Relaxed structures from a DFT study of CH3C(CH3)NCH adsorbed on Ni/Si-terminated NiSi(010) (axes b < a < c)

They can include metastable forms and reference structures, such as a clean host or a free molecule. Learned potentials proposed many of the starting structures, and made any amorphous part.

A slab (C4H7NNi40Si40), relaxed in rev-vdW-DF2 with the first 32 atoms held:
92
Lattice="11.2008 0 0 -5.6004 10.3126 0 0 0 25" pbc="T T F"
Ni 1.742 0.04 6
Ni 7.342 0.04 6
Si -0.473 0.931 6
Si 5.128 0.931 6
Ni 1.058 2.618 6
Ni 6.659 2.618 6
Si 3.273 3.509 6
Si 8.873 3.509 6
Ni 1.742 5.196 6
Ni 7.343 5.196 6
Si -0.473 6.087 6
Si 5.128 6.087 6
Ni 1.058 7.774 6
Ni 6.659 7.774 6
Si -2.328 8.666 6
Si 3.273 8.666 6
Si 2.328 1.647 7.682
Si 7.928 1.647 7.682
Ni -1.058 2.538 7.682
Ni 4.542 2.538 7.682
Si 0.473 4.225 7.682
Si 6.073 4.225 7.682
Ni -1.742 5.117 7.682
Ni 3.858 5.117 7.682
Si -3.273 6.803 7.682
Si 2.328 6.803 7.682
Ni -1.058 7.695 7.682
Ni 4.542 7.695 7.682
Si 0.473 9.382 7.682
Si 6.073 9.382 7.682
Ni -1.742 10.273 7.682
Ni 3.858 10.273 7.682
Ni 6.648 2.622 9.346
Si 3.251 3.529 9.326
Si 8.835 3.51 9.32
Si -0.441 6.114 9.312
Ni 1.074 7.792 9.341
Si -2.337 8.706 9.343
Ni 1.739 0.048 9.379
Ni 7.354 0.035 9.378
Si -0.458 0.914 9.353
Si 5.136 0.897 9.356
Ni 1.078 2.62 9.4
Ni 1.755 5.215 9.353
Ni 7.321 5.215 9.362
Si 5.109 6.108 9.37
Ni 6.635 7.793 9.354
Si 3.303 8.649 9.389
Ni 4.533 2.525 10.924
Ni -1.739 5.144 10.912
Si 7.977 1.657 11.015
Ni -1.056 2.529 10.954
Si 6.037 4.23 11.032
Si 0.401 4.269 10.989
Si -3.258 6.838 10.989
Ni -1.085 7.719 10.971
Si 0.463 9.367 11.025
Si 2.377 1.616 11.08
Ni 3.869 5.123 11.06
Si 2.313 6.793 11.057
Si 6.044 9.322 11.067
Ni -1.688 10.279 11.132
Ni 3.867 10.251 11.05
Ni 4.492 7.646 11.162
Ni 7.301 0.111 12.53
Ni 1.017 2.68 12.482
Ni 7.433 5.227 12.471
Ni 1.736 0.026 12.569
Si -0.374 0.914 12.633
Ni 6.757 2.709 12.56
Si 8.91 3.52 12.644
Si 3.131 3.554 12.57
Ni 1.616 5.252 12.56
Ni 6.661 7.73 12.594
Ni 0.989 7.796 12.567
Si -0.54 6.076 12.67
Si -2.413 8.579 12.686
Si 3.112 8.668 12.693
Si 5.204 1.051 12.758
Si 5.252 5.908 12.824
C 5.153 2.459 14.022
N 4.291 3.526 13.971
H 2.539 5.603 14.388
C 4.623 4.866 14.498
H 5.765 2.385 14.93
H 6.681 4.425 15.113
C 3.389 5.527 15.105
H 3.619 6.553 15.427
C 5.75 4.84 15.524
H 5.96 5.867 15.856
H 3.024 4.945 15.967
H 5.452 4.247 16.407

A slab (C4H7NNi40Si40), relaxed in rev-vdW-DF2 with the first 32 atoms held:
92
Lattice="11.2008 0 0 -5.6004 10.3126 0 0 0 25" pbc="T T F"
Ni 1.742 0.04 6
Ni 7.342 0.04 6
Si -0.473 0.931 6
Si 5.128 0.931 6
Ni 1.058 2.618 6
Ni 6.659 2.618 6
Si 3.273 3.509 6
Si 8.873 3.509 6
Ni 1.742 5.196 6
Ni 7.343 5.196 6
Si -0.473 6.087 6
Si 5.128 6.087 6
Ni 1.058 7.774 6
Ni 6.659 7.774 6
Si -2.328 8.666 6
Si 3.273 8.666 6
Si 2.328 1.647 7.682
Si 7.928 1.647 7.682
Ni -1.058 2.538 7.682
Ni 4.542 2.538 7.682
Si 0.473 4.225 7.682
Si 6.073 4.225 7.682
Ni -1.742 5.117 7.682
Ni 3.858 5.117 7.682
Si -3.273 6.803 7.682
Si 2.328 6.803 7.682
Ni -1.058 7.695 7.682
Ni 4.542 7.695 7.682
Si 0.473 9.382 7.682
Si 6.073 9.382 7.682
Ni -1.742 10.273 7.682
Ni 3.858 10.273 7.682
Si -0.474 0.94 9.341
Ni 1.057 2.62 9.333
Ni 6.645 2.628 9.345
Si 3.264 3.522 9.345
Si 8.855 3.519 9.343
Si -0.461 6.074 9.346
Ni 1.049 7.786 9.346
Si -2.33 8.691 9.342
Si 3.251 8.674 9.337
Ni 1.747 0.049 9.368
Ni 7.336 0.051 9.357
Si 5.128 0.915 9.37
Ni 1.74 5.209 9.385
Ni 7.351 5.208 9.36
Si 5.139 6.1 9.354
Ni 6.675 7.79 9.405
Si 2.348 1.637 11.028
Si 7.907 1.653 11.037
Ni -1.095 2.534 11.001
Ni 4.528 2.537 11.007
Si 0.454 4.175 11.018
Si 6.053 4.216 11.025
Ni 3.868 5.13 11.027
Si 2.333 6.84 11.048
Ni -1.056 7.691 10.976
Ni 4.513 7.709 11.009
Si 6.004 9.425 11.016
Ni 3.84 10.293 11.013
Ni -1.707 5.112 11.062
Si -3.215 6.78 11.052
Si 0.501 9.362 11.07
Ni -1.698 10.263 11.108
Ni 1.695 0.077 12.547
Ni 1.736 5.206 12.488
Ni 6.645 7.826 12.472
Ni 7.35 0.106 12.614
Ni 1.056 2.623 12.565
Ni 6.659 2.675 12.592
Ni 7.336 5.214 12.56
Si 5.227 6.08 12.63
Si -2.428 8.645 12.636
Si -0.454 0.921 12.697
Si 5.223 0.957 12.68
Si 3.191 3.476 12.655
Si 8.796 3.47 12.674
Si -0.38 6.072 12.677
Ni 1.079 7.819 12.67
Si 3.19 8.665 12.666
C -0.413 7.306 14.061
N -1.439 8.274 14.219
H -3.471 9.885 14.742
H 0.072 7.021 14.998
C -1.6 8.949 15.341
H 3.318 0.66 15.514
C -2.692 9.946 15.521
H 0.396 8.88 16.123
C -0.645 8.763 16.473
H -3.175 9.797 16.5
H -0.725 7.753 16.911
H -0.842 9.497 17.264

A slab (C4H7NNi40Si40), relaxed in rev-vdW-DF2 with the first 32 atoms held:
92
Lattice="11.2008 0 0 -5.6004 10.3126 0 0 0 25" pbc="T T F"
Ni 1.742 0.04 6
Ni 7.342 0.04 6
Si -0.473 0.931 6
Si 5.128 0.931 6
Ni 1.058 2.618 6
Ni 6.659 2.618 6
Si 3.273 3.509 6
Si 8.873 3.509 6
Ni 1.742 5.196 6
Ni 7.343 5.196 6
Si -0.473 6.087 6
Si 5.128 6.087 6
Ni 1.058 7.774 6
Ni 6.659 7.774 6
Si -2.328 8.666 6
Si 3.273 8.666 6
Si 2.328 1.647 7.682
Si 7.928 1.647 7.682
Ni -1.058 2.538 7.682
Ni 4.542 2.538 7.682
Si 0.473 4.225 7.682
Si 6.073 4.225 7.682
Ni -1.742 5.117 7.682
Ni 3.858 5.117 7.682
Si -3.273 6.803 7.682
Si 2.328 6.803 7.682
Ni -1.058 7.695 7.682
Ni 4.542 7.695 7.682
Si 0.473 9.382 7.682
Si 6.073 9.382 7.682
Ni -1.742 10.273 7.682
Ni 3.858 10.273 7.682
Ni 1.769 0.041 9.348
Si -0.457 0.947 9.347
Si 8.844 3.487 9.328
Ni 7.343 5.206 9.328
Si -0.447 6.124 9.315
Si 5.169 6.094 9.321
Si 3.251 8.687 9.319
Ni 7.332 0.048 9.356
Si 5.135 0.94 9.362
Ni 1.065 2.628 9.366
Ni 6.661 2.641 9.404
Si 3.268 3.5 9.35
Ni 1.741 5.205 9.371
Ni 1.045 7.799 9.362
Ni 6.677 7.792 9.361
Si -2.305 8.646 9.398
Ni -1.749 5.118 10.876
Ni 3.873 5.129 10.945
Ni 4.528 7.717 10.948
Si 2.374 1.632 11.032
Si 7.951 1.619 11.045
Ni -1.095 2.556 11.037
Ni 4.572 2.564 11.049
Si 0.426 4.228 11.023
Si 2.363 6.833 11.004
Si 6.052 9.406 11.002
Ni 3.877 10.271 11.004
Si 6.086 4.302 11.092
Si -3.317 6.736 11.081
Si 0.464 9.331 11.075
Ni -1.7 10.27 11.06
Ni -1.112 7.642 11.155
Ni 1.064 2.646 12.521
Ni 1.779 5.231 12.485
Ni 6.579 7.844 12.539
Ni 7.389 0.031 12.576
Ni 1.705 0.088 12.568
Si -0.418 0.929 12.65
Si 5.303 0.958 12.632
Ni 6.762 2.707 12.564
Si 3.189 3.494 12.633
Si 5.058 6.134 12.644
Ni 1.083 7.745 12.591
Si 8.896 3.645 12.686
Si -0.397 5.948 12.701
Si 3.236 8.581 12.696
Si -2.479 8.673 12.659
Ni 7.207 5.311 12.796
C -1.495 4.902 13.958
N -2.729 5.59 14.322
H -0.902 4.547 14.815
H 6.255 6.56 15.205
C -2.835 6.21 15.457
H -0.75 6.609 15.869
C 7.077 6.835 15.875
H -4.024 7.934 15.882
C -1.673 6.335 16.403
H -1.481 5.38 16.921
H 6.83 6.53 16.905
H -1.881 7.095 17.166

A slab (C4H7NNi40Si40), relaxed in rev-vdW-DF2 with the first 32 atoms held:
92
Lattice="11.2008 0 0 -5.6004 10.3126 0 0 0 25" pbc="T T F"
Ni 1.742 0.04 6
Ni 7.342 0.04 6
Si -0.473 0.931 6
Si 5.128 0.931 6
Ni 1.058 2.618 6
Ni 6.659 2.618 6
Si 3.273 3.509 6
Si 8.873 3.509 6
Ni 1.742 5.196 6
Ni 7.343 5.196 6
Si -0.473 6.087 6
Si 5.128 6.087 6
Ni 1.058 7.774 6
Ni 6.659 7.774 6
Si -2.328 8.666 6
Si 3.273 8.666 6
Si 2.328 1.647 7.682
Si 7.928 1.647 7.682
Ni -1.058 2.538 7.682
Ni 4.542 2.538 7.682
Si 0.473 4.225 7.682
Si 6.073 4.225 7.682
Ni -1.742 5.117 7.682
Ni 3.858 5.117 7.682
Si -3.273 6.803 7.682
Si 2.328 6.803 7.682
Ni -1.058 7.695 7.682
Ni 4.542 7.695 7.682
Si 0.473 9.382 7.682
Si 6.073 9.382 7.682
Ni -1.742 10.273 7.682
Ni 3.858 10.273 7.682
Si -0.436 0.972 9.303
Ni 1.071 2.647 9.35
Si 5.156 6.058 9.346
Ni 1.04 7.771 9.345
Si -2.336 8.675 9.344
Si 3.225 8.663 9.311
Ni 1.762 0.059 9.358
Ni 7.32 0.066 9.353
Si 5.103 0.957 9.367
Ni 6.638 2.635 9.355
Si 3.294 3.49 9.378
Si 8.882 3.557 9.358
Ni 1.743 5.181 9.377
Ni 7.345 5.202 9.377
Si -0.485 6.062 9.381
Ni 6.682 7.772 9.392
Ni 4.552 7.675 10.922
Ni 3.851 10.31 10.872
Si 7.945 1.692 10.995
Ni -1.083 2.562 10.998
Ni 3.874 5.068 11.046
Si 2.413 6.784 10.966
Ni -1.062 7.691 10.996
Si 0.43 9.395 10.999
Si 5.991 9.426 10.964
Si 2.302 1.648 11.057
Si 0.459 4.231 11.067
Si 6.054 4.155 11.06
Si -3.231 6.776 11.088
Ni -1.738 10.292 11.066
Ni 4.479 2.502 11.152
Ni -1.681 5.133 11.176
Ni 7.44 0.045 12.457
Ni 1.603 0.097 12.536
Ni 6.589 7.848 12.48
Ni 1.272 7.886 12.452
Ni 0.974 2.622 12.582
Ni 6.651 2.551 12.601
Ni 7.311 5.181 12.567
Ni 1.709 5.311 12.557
Si 5.203 6.066 12.632
Si -2.486 8.734 12.58
Si 10.649 0.872 12.682
Si 8.769 3.433 12.692
Si 3.074 3.512 12.705
Si 3.426 8.725 12.656
Si 5.233 0.743 12.807
Si -0.375 6.322 12.801
N -1.33 8.63 14.019
C -0.557 9.706 14.165
H -3.124 6.642 14.495
C -1.017 7.261 14.534
H 0.157 9.707 14.998
H 1.069 7.678 15.094
C -2.253 6.639 15.173
H -2.048 5.596 15.451
C 0.145 7.257 15.52
H 0.366 6.219 15.807
H -2.535 7.198 16.083
H -0.114 7.817 16.436

A slab (C4H7NNi40Si40), relaxed in rev-vdW-DF2 with the first 32 atoms held:
92
Lattice="11.2008 0 0 -5.6004 10.3126 0 0 0 25" pbc="T T F"
Ni 1.742 0.04 6
Ni 7.342 0.04 6
Si -0.473 0.931 6
Si 5.128 0.931 6
Ni 1.058 2.618 6
Ni 6.659 2.618 6
Si 3.273 3.509 6
Si 8.873 3.509 6
Ni 1.742 5.196 6
Ni 7.343 5.196 6
Si -0.473 6.087 6
Si 5.128 6.087 6
Ni 1.058 7.774 6
Ni 6.659 7.774 6
Si -2.328 8.666 6
Si 3.273 8.666 6
Si 2.328 1.647 7.682
Si 7.928 1.647 7.682
Ni -1.058 2.538 7.682
Ni 4.542 2.538 7.682
Si 0.473 4.225 7.682
Si 6.073 4.225 7.682
Ni -1.742 5.117 7.682
Ni 3.858 5.117 7.682
Si -3.273 6.803 7.682
Si 2.328 6.803 7.682
Ni -1.058 7.695 7.682
Ni 4.542 7.695 7.682
Si 0.473 9.382 7.682
Si 6.073 9.382 7.682
Ni -1.742 10.273 7.682
Ni 3.858 10.273 7.682
Si -0.46 0.917 9.345
Ni 1.049 2.629 9.344
Si 3.25 3.517 9.335
Si 8.87 3.535 9.341
Si 5.128 6.097 9.34
Ni 1.044 7.784 9.345
Ni 6.658 7.777 9.335
Si -2.336 8.677 9.346
Si 3.255 8.676 9.344
Ni 1.74 0.052 9.386
Ni 7.351 0.052 9.361
Si 5.14 0.944 9.354
Ni 6.676 2.635 9.406
Ni 1.735 5.207 9.356
Ni 7.348 5.206 9.365
Si -0.473 6.072 9.37
Si 2.334 1.687 11.048
Ni -1.055 2.534 10.971
Ni 4.514 2.554 11.006
Si 6.006 4.272 11.016
Ni 3.84 5.137 11.008
Si -3.255 6.787 11.032
Si 2.308 6.81 11.035
Ni -1.073 7.692 11.01
Ni 4.506 7.691 11.001
Si 6.055 9.332 11.02
Si 0.451 9.371 11.025
Ni -1.732 10.287 11.025
Si 7.987 1.623 11.053
Si 0.502 4.203 11.07
Ni -1.698 5.107 11.108
Ni 3.895 10.269 11.065
Ni 1.737 0.053 12.489
Ni 6.642 2.672 12.47
Ni 7.335 0.058 12.56
Si 5.226 0.926 12.628
Si 8.77 3.489 12.629
Ni 7.292 5.234 12.559
Ni 1.756 5.261 12.612
Ni 1.061 7.831 12.591
Ni 6.654 7.777 12.566
Si -0.376 0.924 12.678
Ni 1.085 2.666 12.672
Si 3.197 3.509 12.668
Si -0.369 6.109 12.678
Si 5.14 6.076 12.699
Si -2.414 8.635 12.651
Si 3.197 8.627 12.675
C -0.414 2.166 14.059
N -1.453 3.123 14.207
H -2.906 5.397 14.608
H 0.057 1.877 15.002
C -1.666 3.772 15.338
H 7.423 4.16 15.53
C 8.38 4.708 15.477
H 0.302 3.706 16.185
H -2.721 5.323 16.379
C -0.748 3.564 16.496
H -0.824 2.537 16.894
H -0.979 4.264 17.306
